HSE06 on r2SCAN geometries gives an O atom (bonded to 2 In and 1 Ga; 3.11 Å from the defect) at interstitial H (charge +1; as a hydroxyl; nearest metals Ga at 2.5 Å, Ga at 2.5 Å, Zn at 2.6 Å, In at 2.9 Å and In at 3.2 Å) in low-density a-InGaZnO4 model with ρ = 4.75 g·cm⁻³ (remark: such values missed their lab check; a learned potential made the glass; the structure isn't a minimum in HSE06) a ¹⁷O quadrupolar coupling constant C_Q of 5.25 MHz.